## ordered In0.5Al0.5Sb [R3m, #160]
DFT-r2SCAN results
net moment: 0.00 μB per atom